Calculated properties

Compound	Space group	Functional	Density of states within about 0.2 eV of the Fermi level [states/eV per atom]
Pt₆Ge₂S	P6̄2m	MS2	0.321